We ran HSE06 hybrid DFT on Mo4C2SiGe [P-6m2] and found that its elastic tensor component C33 is 347.1 GPa, its elastic tensor component C44 is 98.02 GPa, its Poisson's ratio (Voigt–Reuss–Hill average) is 0.347, its polycrystalline longitudinal sound velocity is 6.580 km/s, its aggregate shear-wave velocity VS is 3.188 km/s and its Debye temperature derived from elastic moduli is 455.5 K. When PtO [P42/mmc] is calculated with DFT (PBEsol), the elastic tensor component C33 is 356.3 GPa, the elastic tensor component C44 is 38.50 GPa, the maximum zone-centre phonon frequency ω_max of the modelled cell is 639.3 cm^-1, the Poisson's ratio (Voigt–Reuss–Hill average) is 0.412, the polycrystalline longitudinal sound velocity is 4.415 km/s and the aggregate shear-wave velocity VS is 1.710 km/s. We ran DFT (PBEsol) on NaSr2AgCl6 (sodium strontium silver chloride) [R3, rhombohedral] and found that its elastic tensor component C33 is 31.44 GPa, its elastic tensor component C44 is 8.90 GPa, its Poisson's ratio (Voigt–Reuss–Hill average) is 0.381, its polycrystalline longitudinal sound velocity is 3.452 km/s, its aggregate shear-wave velocity VS is 1.515 km/s and its Debye temperature derived from elastic moduli is 168.9 K. We ran DFT (PBEsol) on BaSr2SnC (barium strontium tin carbide) [P4/mmm, tetragonal] and found that its elastic tensor component C33 is 39.38 GPa, its elastic tensor component C44 is 25.05 GPa, its direction-averaged Drude plasma frequency is 3.773 eV, its unscreened plasma energy in the basal plane is 2.236 eV, its ħω_p,c is 5.719 eV and its direction-averaged ρλ is 16.73 10⁻¹⁶ Ω m². We ran rVV10 on Se2 Sn1 Te2 Ti1 [P3m1, trigonal] and found that its elastic tensor component C33 is 34.50 GPa, its elastic tensor component C44 is 4.68 GPa and its Poisson's ratio (Voigt–Reuss–Hill average) is 0.351. We ran DFT (PBEsol) on intermetallic YZn2Al2 [I4/mmm, tetragonal] and found that its elastic tensor component C33 is 142.9 GPa, its elastic tensor component C44 is 65.87 GPa, its direction-averaged Drude plasma frequency is 4.676 eV, its unscreened plasma energy in the basal plane is 5.165 eV, its ħω_p,c is 3.498 eV and its direction-averaged ρλ is 18.08 10⁻¹⁶ Ω m². When Ti2Ta2Ru [I4/mmm] is calculated with DFT (PBEsol), the elastic tensor component C33 is 233.0 GPa, the elastic tensor component C44 is 73.74 GPa, the Poisson's ratio (Voigt–Reuss–Hill average) is 0.368, the polycrystalline longitudinal sound velocity is 4.747 km/s, the aggregate shear-wave velocity VS is 2.170 km/s and the Debye temperature derived from elastic moduli is 289.4 K. When intermetallic HfZrGa [P63/mmc, hexagonal] is calculated with DFT (PBEsol), the elastic tensor component C33 is 207.9 GPa, the elastic tensor component C44 is 65.50 GPa, the direction-averaged Drude plasma frequency is 4.287 eV, the unscreened plasma energy in the basal plane is 3.468 eV, the ħω_p,c is 5.574 eV and the direction-averaged ρλ is 10.32 10⁻¹⁶ Ω m². When Zr2S [P63/mmc] is calculated with r2SCAN meta-GGA, the elastic tensor component C33 is 271.5 GPa, the elastic tensor component C44 is 80.59 GPa, the Poisson's ratio (Voigt–Reuss–Hill average) is 0.271, the polycrystalline longitudinal sound velocity is 6.090 km/s, the aggregate shear-wave velocity VS is 3.413 km/s and the Debye temperature derived from elastic moduli is 413.7 K. When LiBaTlSb2 (lithium barium thallium antimonide) [I-4m2, tetragonal] is calculated with DFT (PBEsol), the elastic tensor component C33 is 66.83 GPa, the elastic tensor component C44 is 5.40 GPa, the Poisson's ratio (Voigt–Reuss–Hill average) is 0.366, the polycrystalline longitudinal sound velocity is 2.736 km/s, the aggregate shear-wave velocity VS is 1.257 km/s and the Debye temperature derived from elastic moduli is 135.7 K. When SrMg2Si2 (strontium magnesium silicide) [I4/mmm, tetragonal] is calculated with DFT (PBEsol), the elastic tensor component C33 is 107.1 GPa, the elastic tensor component C44 is 38.84 GPa, the direction-averaged Drude plasma frequency is 3.176 eV, the unscreened plasma energy in the basal plane is 3.108 eV, the ħω_p,c is 3.308 eV and the ρ0λ within the basal plane is 29.84 10⁻¹⁶ Ω m². When Au1 Cu2 P1 S4 [I-42m, tetragonal] is calculated with DFT (PBEsol), the elastic tensor component C33 is 109.0 GPa, the elastic tensor component C44 is 6.02 GPa and the Poisson's ratio (Voigt–Reuss–Hill average) is 0.422. When intermetallic Zr4Zn3In [P4/mmm, tetragonal] is calculated with DFT (PBEsol), the elastic tensor component C33 is 142.7 GPa, the elastic tensor component C44 is 82.29 GPa, the Poisson's ratio (Voigt–Reuss–Hill average) is 0.321, the polycrystalline longitudinal sound velocity is 4.751 km/s, the aggregate shear-wave velocity VS is 2.441 km/s and the Debye temperature derived from elastic moduli is 306.8 K. We ran DFT (PBEsol) on In2Al4N5P [P3m1] and found that its elastic tensor component C33 is 274.2 GPa, its elastic tensor component C44 is 47.37 GPa, its Poisson's ratio (Voigt–Reuss–Hill average) is 0.324, its Vickers hardness predicted by an empirical model is 8.734 GPa, its polycrystalline longitudinal sound velocity is 7.009 km/s and its aggregate shear-wave velocity VS is 3.579 km/s. We ran r2SCAN meta-GGA on intermetallic ScLa2Ga3 [P4/mmm, tetragonal] and found that its elastic tensor component C33 is 103.5 GPa, its elastic tensor component C44 is 44.50 GPa, its Poisson's ratio (Voigt–Reuss–Hill average) is 0.278, its polycrystalline longitudinal sound velocity is 4.166 km/s, its aggregate shear-wave velocity VS is 2.309 km/s and its Debye temperature derived from elastic moduli is 265.7 K. When WHf3S8 [P-6m2] is calculated with HSE06+D3(BJ), the elastic tensor component C33 is 62.86 GPa, the elastic tensor component C44 is 10.89 GPa and the Poisson's ratio (Voigt–Reuss–Hill average) is 0.277. We ran DFT (PBEsol) on YIn3GaN5 [R3m] and found that its elastic tensor component C33 is 256.3 GPa, its elastic tensor component C44 is 18.72 GPa, its Poisson's ratio (Voigt–Reuss–Hill average) is 0.372, its polycrystalline longitudinal sound velocity is 5.422 km/s, its aggregate shear-wave velocity VS is 2.449 km/s and its Debye temperature derived from elastic moduli is 332.5 K. We ran HSE06 hybrid DFT on CaAuZn2Si (calcium gold zinc silicide) [I4mm, tetragonal] and found that its elastic tensor component C33 is 130.1 GPa, its elastic tensor component C44 is 32.00 GPa, its Poisson's ratio (Voigt–Reuss–Hill average) is 0.302, its polycrystalline longitudinal sound velocity is 4.237 km/s, its aggregate shear-wave velocity VS is 2.258 km/s and its Debye temperature derived from elastic moduli is 280.9 K. We ran DFT (PBEsol) on intermetallic Lu2Ru3Pt [R-3m, rhombohedral] and found that its elastic tensor component C33 is 319.6 GPa, its elastic tensor component C44 is 87.84 GPa, its Poisson's ratio (Voigt–Reuss–Hill average) is 0.332, its polycrystalline longitudinal sound velocity is 4.628 km/s, its aggregate shear-wave velocity VS is 2.322 km/s and its Debye temperature derived from elastic moduli is 302.0 K. When YAgS2 (yttrium silver sulfide) [P3m1, trigonal] is calculated with DFT (PBEsol), the elastic tensor component C33 is 106.9 GPa, the elastic tensor component C44 is 9.49 GPa, the Poisson's ratio (Voigt–Reuss–Hill average) is 0.378, the polycrystalline longitudinal sound velocity is 4.499 km/s, the aggregate shear-wave velocity VS is 1.991 km/s and the Debye temperature derived from elastic moduli is 237.7 K. When Al3 As2 In1 N2 [P3m1, trigonal] is calculated with DFT (PBEsol), the elastic tensor component C33 is 194.5 GPa, the elastic tensor component C44 is 34.82 GPa, the Poisson's ratio (Voigt–Reuss–Hill average) is 0.331, the Vickers hardness predicted by an empirical model is 5.629 GPa, the polycrystalline longitudinal sound velocity is 5.766 km/s and the aggregate shear-wave velocity VS is 2.896 km/s. We ran DFT (PBEsol) on Br1 N1 Sr1 Zn1 [R-3m, rhombohedral] and found that its elastic tensor component C33 is 126.0 GPa, its elastic tensor component C44 is 13.95 GPa, its Poisson's ratio (Voigt–Reuss–Hill average) is 0.406, its polycrystalline longitudinal sound velocity is 3.932 km/s, its aggregate shear-wave velocity VS is 1.560 km/s and its Debye temperature derived from elastic moduli is 199.8 K. When In2Te5 [I4/m] is calculated with DFT (PBEsol), the elastic tensor component C33 is 53.88 GPa, the elastic tensor component C44 is 12.15 GPa, the maximum zone-centre phonon frequency ω_max of the modelled cell is 187.3 cm^-1, the Poisson's ratio (Voigt–Reuss–Hill average) is 0.192, the polycrystalline longitudinal sound velocity is 2.541 km/s and the aggregate shear-wave velocity VS is 1.569 km/s. When YZrGe [P4/nmm] is calculated with HSE06 hybrid DFT, the elastic tensor component C33 is 181.1 GPa, the elastic tensor component C44 is 58.50 GPa, the Poisson's ratio (Voigt–Reuss–Hill average) is 0.249, the polycrystalline longitudinal sound velocity is 5.135 km/s, the aggregate shear-wave velocity VS is 2.966 km/s and the Debye temperature derived from elastic moduli is 343.8 K. When CaCdSi (calcium cadmium silicide) [P63/mmc, hexagonal] is calculated with DFT (PBEsol), the elastic tensor component C33 is 41.30 GPa, the elastic tensor component C44 is 39.53 GPa, the Poisson's ratio (Voigt–Reuss–Hill average) is 0.221, the polycrystalline longitudinal sound velocity is 4.644 km/s, the aggregate shear-wave velocity VS is 2.781 km/s and the Debye temperature derived from elastic moduli is 324.8 K. When Ba3Lu2O7 (barium lutetium oxide) [I4/mmm, tetragonal] is calculated with DFT (PBEsol), the elastic tensor component C33 is 190.8 GPa, the elastic tensor component C44 is 43.33 GPa, the Poisson's ratio (Voigt–Reuss–Hill average) is 0.281, the polycrystalline longitudinal sound velocity is 4.858 km/s, the aggregate shear-wave velocity VS is 2.682 km/s and the Debye temperature derived from elastic moduli is 350.7 K. We ran DFT (PBEsol) on intermetallic TiZrCrMo3 [R3m, rhombohedral] and found that its elastic tensor component C33 is 276.3 GPa, its elastic tensor component C44 is 54.68 GPa, its Poisson's ratio (Voigt–Reuss–Hill average) is 0.362, its polycrystalline longitudinal sound velocity is 5.919 km/s, its aggregate shear-wave velocity VS is 2.749 km/s and its Debye temperature derived from elastic moduli is 363.4 K. We ran DFT (PBEsol) on Cl2 I2 K2 Mg1 [I4/mmm, tetragonal] and found that its elastic tensor component C33 is 29.14 GPa, its elastic tensor component C44 is 5.23 GPa, its Poisson's ratio (Voigt–Reuss–Hill average) is 0.283, its polycrystalline longitudinal sound velocity is 3.111 km/s, its aggregate shear-wave velocity VS is 1.712 km/s and its Debye temperature derived from elastic moduli is 180.4 K. When WFe5 [P-62m] is calculated with HSE06 hybrid DFT, the elastic tensor component C33 is 617.5 GPa, the elastic tensor component C44 is 168.8 GPa, the Poisson's ratio (Voigt–Reuss–Hill average) is 0.283, the polycrystalline longitudinal sound velocity is 6.804 km/s, the aggregate shear-wave velocity VS is 3.742 km/s and the Debye temperature derived from elastic moduli is 563.6 K. We ran DFT (PBEsol) on intermetallic Ta2V2WMo [P4mm, tetragonal] and found that its elastic tensor component C33 is 347.6 GPa, its elastic tensor component C44 is 23.38 GPa, its Poisson's ratio (Voigt–Reuss–Hill average) is 0.412, its polycrystalline longitudinal sound velocity is 4.611 km/s, its aggregate shear-wave velocity VS is 1.780 km/s and its Debye temperature derived from elastic moduli is 242.0 K. Experiment gives ZrO2 (P42/nmc) a Poisson's ratio of 0.31 (298 K, partially stabilised with 3 mol% Y2O3). Experiment gives ZrO2 (phase not stated) a longitudinal speed of sound of 7020 m/s (ceramic, sample density 5.70 g/cm3) and a transverse speed of sound of 3660 m/s (ceramic, sample density 5.70 g/cm3). We ran DFT (PBEsol) on ZrO2 [P42/nmc] and found that its elastic tensor component C33 is 311.5 GPa, its elastic tensor component C44 is 34.17 GPa, its Poisson's ratio (Voigt–Reuss–Hill average) is 0.322, its polycrystalline longitudinal sound velocity is 6.905 km/s, its aggregate shear-wave velocity VS is 3.536 km/s and its Debye temperature derived from elastic moduli is 528.7 K. When Nb3Ru4Ag [I4/mmm] is calculated with DFT (PBEsol), the elastic tensor component C33 is 337.4 GPa, the elastic tensor component C44 is 105.3 GPa, the Poisson's ratio (Voigt–Reuss–Hill average) is 0.329, the polycrystalline longitudinal sound velocity is 5.891 km/s, the aggregate shear-wave velocity VS is 2.973 km/s and the Debye temperature derived from elastic moduli is 399.6 K.